| compound | system | theory | remark | result |
|---|---|---|---|---|
| amorphous indium gallium oxide with an atomic In:Ga ratio of 1:5 | Ga atom (bonded to 5 O; 3.06 Å from the defect) at an O vacancy holding one H (charge +1; as H on metal; the missing O was bonded to 1 In and 2 Ga; nearest metals Ga at 2.0 Å, In at 2.1 Å, Ga at 3.0 Å, Ga at 3.1 Å and Ga at 3.6 Å) | HSE06 on r2SCAN geometries | such values missed their lab check; a learned potential made the glass | C_Q(⁷¹Ga) -23.3 MHz |
| a-InGaZnO (In:Ga:Zn = 1:2:1) | Ga atom (bonded to 5 O; 3.39 Å from the defect) at an O vacancy with one H 3.5 Å away (charge -1; as H on metal; the missing O was bonded to 1 In and 2 Ga; the metals nearest to the vacant site are In at 1.5 Å, Ga at 1.7 Å, In at 2.6 Å, Ga at 2.9 Å and Ga at 3.2 Å) | HSE06 on r2SCAN geometries | such values missed their lab check; a learned potential made the glass; metals trap two of the electrons, and in HSE06 such forms are almost never as stable as charge +1 | C_Q(⁷¹Ga) 16.9 MHz |
| amorphous gallium zinc oxide with an atomic Ga:Zn ratio of 2:1 | Ga atom (bonded to 4 O; 3.99 Å from the defect) at interstitial H (charge -1; as H on metal; nearest metals Ga at 1.6 Å, Ga at 2.5 Å, Ga at 2.9 Å, Ga at 3.0 Å and Ga at 3.2 Å) | r2SCAN meta-GGA | such values missed their lab check; a learned potential made the glass; usually not the lowest form at this charge | C_Q(⁷¹Ga) 13.6 MHz; asymmetry parameter η of the electric field gradient tensor 0.78 |
| non-crystalline Ga₂O₃ | Ga atom (bonded to 4 O; to 5 O without the defect; 3.47 Å from the defect) at an O vacancy (charge +2; the missing O was bonded to 3 Ga; nearest metals Ga at 1.9 Å, Ga at 1.9 Å, Ga at 2.0 Å, Ga at 3.1 Å and Ga at 3.2 Å) | HSE06 on r2SCAN geometries | such values missed their lab check; a learned potential made the glass | C_Q(⁷¹Ga) 27.2 MHz |
| amorphous gallium zinc oxide with an atomic Ga:Zn ratio of 5:1 | Ga atom (bonded to 4 O; to 5 O without the defect; 3.11 Å from the defect) at interstitial H (charge -1; as a hydroxyl; nearest metals Ga at 2.4 Å, Ga at 2.5 Å, Ga at 2.6 Å, Ga at 3.1 Å and Ga at 3.2 Å) | r2SCAN meta-GGA | such values missed their lab check; a learned potential made the glass; metals trap two of the electrons; includes a lasting rearrangement of the glass; the sign means little, as η is near 1 | C_Q(⁷¹Ga) 22.9 MHz; asymmetry parameter η of the electric field gradient tensor 0.96 |
| amorphous indium gallium oxide with an atomic In:Ga ratio of 2:1 | Ga atom (bonded to 5 O; 3.84 Å from the defect) at an O vacancy (charge +2; the missing O was bonded to 2 In and 2 Ga; nearest metals In at 1.8 Å, Ga at 2.1 Å, In at 2.2 Å, Ga at 2.6 Å and Ga at 3.4 Å) | LAK on r2SCAN geometries | such values missed their lab check; a learned potential made the glass; includes a lasting rearrangement of the glass | C_Q(⁷¹Ga) -16.4 MHz |
| amorphous indium gallium oxide with an atomic In:Ga ratio of 1:2 | Ga atom (bonded to 4 O; 2.76 Å from the defect) at an O vacancy (charge +2; the missing O was bonded to 2 Ga; nearest metals Ga at 1.9 Å, Ga at 2.7 Å, Ga at 2.8 Å, In at 2.8 Å and Ga at 3.1 Å) | LAK on r2SCAN geometries | such values missed their lab check; a learned potential made the glass | C_Q(⁷¹Ga) 25.8 MHz |
| amorphous Ga-Zn oxide (Ga:Zn = 1:5) | Ga atom (bonded to 4 O; 3.73 Å from the defect) at interstitial H (charge +1; as a hydroxyl; nearest metals Zn at 2.4 Å, Zn at 2.5 Å, Zn at 2.5 Å, Zn at 2.6 Å and Zn at 2.8 Å) | HSE06 on r2SCAN geometries | such values missed their lab check; a learned potential made the glass; includes a lasting rearrangement of the glass | C_Q(⁷¹Ga) -14.8 MHz |
| a-InGaZnO (In:Ga:Zn = 1:3:2) | Ga atom (bonded to 4 O; 3.66 Å from the defect) at an O vacancy holding one H (charge +1; as H on metal; the missing O was bonded to 1 Ga and 3 Zn; nearest metals Zn at 1.9 Å, Zn at 1.9 Å, Ga at 2.4 Å, Zn at 3.0 Å and Ga at 3.4 Å) | LAK on r2SCAN geometries | such values missed their lab check; a learned potential made the glass | C_Q(⁷¹Ga) -19.7 MHz |
| amorphous indium gallium oxide with an atomic In:Ga ratio of 1:1 | Ga atom (neighbours O at 1.81, 1.88 and 1.97 Å; H at 1.56 Å; nearest metal Ga at 2.77 Å; 1.56 Å from the defect) at an O vacancy holding one H (charge -1; as H on metal; the missing O was bonded to 1 In and 2 Ga; nearest metals Ga at 2.0 Å, Ga at 2.2 Å, In at 2.3 Å, In at 2.8 Å and In at 3.5 Å) | r2SCAN meta-GGA | such values missed their lab check; a learned potential made the glass; metals trap two of the electrons, and in HSE06 such forms are almost never as stable as charge +1; includes a lasting rearrangement of the glass | C_Q(⁷¹Ga) 33.8 MHz; asymmetry parameter η of the electric field gradient tensor 0.61 |
| amorphous Ga-Zn oxide (Ga:Zn = 1:2) | Ga atom (bonded to 4 O at 1.82 to 1.88 Å), defect-free, quenched sample 5 | r2SCAN meta-GGA | such values missed their lab check; a learned potential made the glass | C_Q(⁷¹Ga) 13.1 MHz; asymmetry parameter η of the electric field gradient tensor 0.71 |
| amorphous In-Ga oxide (In:Ga = 3:1) | Ga atom (bonded to 4 O; 2.01 Å from the defect) at an O vacancy (charge +2; the missing O was bonded to 2 In and 2 Ga; nearest metals Ga at 2.0 Å, Ga at 2.1 Å, In at 2.6 Å, In at 2.7 Å and In at 3.6 Å) | HSE06 on r2SCAN geometries | such values missed their lab check; a learned potential made the glass; the sign means little, as η is near 1 | C_Q(⁷¹Ga) -17.1 MHz |